Simulation summary

Formula & Space group & Method & Remark & Formation energy [eV atom⁻¹] \\
\hline
orthorhombic TaCoPtAl5 & Pmm2 & DFT-r2SCAN & - & -0.47 \\
cubic Pb6SiO8 & F-43m & SevenNet-0 (machine-learned potential) & - & -1.49 \\
tetragonal TaNbS5 & P4/nmm & MACE-MPA-0 (machine-learned potential) & doubtful: it relaxed to a cell whose proportions differ from the given one's by over 8% & -0.54 \\
trigonal AsAl3N2P2 & P3m1 & DFT-r2SCAN & - & -0.55 \\